Computed values

Q: What does r2SCAN give for rhodium incorporated on the silicon sublattice in Ni$_2$Si [Pnma, #62]?
A: The partial charge on rhodium from Bader analysis is -0.37 e, the magnetic moment on the Rh atom is 0 Bohr magnetons, the trace of the relaxation volume tensor is 5.1 Å3, the minimum Rh-Ni distance is 2.43 Å and the minimum Rh-Si distance is 2.63 Å.

Q: What does r2SCAN give for migration of the rhodium interstitial in Ta$_4$N$_5$ [I4/m, #87]?
A: The Bader charge of Rh in the lowest-energy configuration is 0.00 e, the magnetic moment of Rh in the lowest-energy state is 0 Bohr magnetons, the defect relaxation volume in the ground state is 8.6 Å3 and the nearest rhodium-nitrogen separation in the lowest-energy state is 1.97 Å.

Task: estimate the r2SCAN result for Rh on Ni's site in Ni2Al3 [P-3m1].
Answer: partial charge on rhodium from Bader analysis -3.76 e, magnetic moment on the Rh atom 0 Bohr magnetons, trace of the relaxation volume tensor 5.4 Å3, minimum Rh-Al distance 2.46 Å and minimum Rh-Ni distance 2.76 Å

Task: estimate the r2SCAN result for interstitial Rh in amorphous Ga$_2$O$_3$ (charge +1, mean over cells' lowest sites) (remark: a learned potential made the glass).
Answer: Bader partial charge of rhodium 0.56 e and net spin magnetization 0.0 Bohr magnetons